- dissociative electron ionisation of an isolated SeHF molecule giving neutral SeF, H⁺ and 2 outgoing electrons: ωB97M-V//ωB97X-D3(BJ) (remark: not checked against measurements) 0 K thermochemical threshold energy 16.47 eV
- CClI + Cl⁻ channel of DEA to gaseous CCl2I: CCSD(T)//ωB97X-D3(BJ) (remark: not checked against measurements) 0 K thermochemical threshold energy -0.63 eV
- electron-attachment-induced CO loss from gas-phase Mo(CO)4(NH3) giving Mo(CO)3(NH3)⁻: r2SCAN-D4//ωB97X-D3(BJ) (remark: not checked against measurements) 0 K thermochemical threshold energy 0.84 eV
- gas-phase dissociative electron attachment e⁻ + TeH(SMe) → Te(SMe) + H⁻: PBE0-D3(BJ)//ωB97X-D3(BJ) (remark: not checked against measurements) 0 K thermochemical threshold energy 1.86 eV
- the gas-phase dissociative electron attachment e⁻ + LaCl2I → LaClI⁻ + Cl: ωB97M-V//ωB97X-D3(BJ) (remark: not checked against measurements) 0 K thermochemical threshold energy 3.98 eV
- the gas-phase ion-pair formation e⁻ + MoEtCl → MoEt⁺ (rearranged) + Cl⁻ + e⁻: B2GP-PLYP-D3(BJ)//ωB97X-D3(BJ) (remark: not checked against measurements) 0 K thermochemical threshold energy 7.53 eV
- electron-attachment-induced OH loss from gas-phase RuO(OH) giving RuO⁻: CCSD(T)//ωB97X-D3(BJ) (remark: not checked against measurements; some of this molecule's thresholds have a large triples correction; a ground state's spin is unsure) 0 K thermochemical threshold energy 2.52 eV
- polar dissociation InOBr + e⁻ → Br⁻ + InO⁺ (weakly associated fragments) + e⁻ in the gas phase: B2GP-PLYP-D3(BJ)//ωB97X-D3(BJ) (remark: not checked against measurements) 0 K thermochemical threshold energy 8.44 eV
- F atom elimination from ZnFCl upon gas-phase electron capture to leave the ZnCl⁻ anion: r2SCAN-D4//ωB97X-D3(BJ) (remark: not checked against measurements) 0 K thermochemical threshold energy 3.07 eV
- the gas-phase ion-pair formation e⁻ + PdI2 → PdI⁺ + I⁻ + e⁻: ωB97M-V//ωB97X-D3(BJ) (remark: not checked against measurements; unsure, as CCSD(T) disagrees; a ground state's spin is unsure) 0 K thermochemical threshold energy 7.04 eV
- the gas-phase dissociative ionization e⁻ + InCl3(PH3) → InCl2(PH3) + Cl⁺ + 2 e⁻: r2SCAN-D4//ωB97X-D3(BJ) (remark: not checked against measurements) 0 K thermochemical threshold energy 16.87 eV
- gas-phase ion-pair formation e⁻ + WOF4(NHMe2) → WF4(NHMe2)⁺ + O⁻ + e⁻: PBE0-D3(BJ)//ωB97X-D3(BJ) (remark: not checked against measurements) 0 K thermochemical threshold energy 12.81 eV